First-principles data

rev-vdW-DF2 predicts that HF adsorbed on Si-terminated Mo3Si(110) precovered with 14.8 F per nm² (1.35 nm² cell) (remark: the surface itself rearranges; the layer rearranges into a lower form than its reference; may include a further rebuilding of the surface) has a F–H bond length in the adsorbate of 0.94 Å.